| crystal | case | functional | remark | length of the reacting Hf–O bond in the transition-state structure [angstrom] | length of the reacting O–Ru bond in the transition-state structure [angstrom] |
|---|---|---|---|---|---|
| clean Ru(0001) | reaction HfCp(OMe)3 → Hf(C5H5)(OMe)2* + OMe* (HfCp(OMe)3 = (cyclopentadienyl)trimethoxohafnium) at a full inhibitor layer of bis(dimethylamino)dimethylsilane (bound by SiMe2(NMe2)2 → SiC6H17N2* + ½ H2; 1.9 per nm²), 1.57 nm² supercell | r2SCAN+rVV10 | the inhibitors move aside, over an unknown barrier | 2.93 | 2.26 |